Calculated properties

Compound	Space group	Case	Functional	ΔE_sub [eV]
orthorhombic Al3PAsSb	C222_1	Sn-on-Al substitution (next to 2 P and 2 Sb), 1 in every 12 substituted	GAM	0.45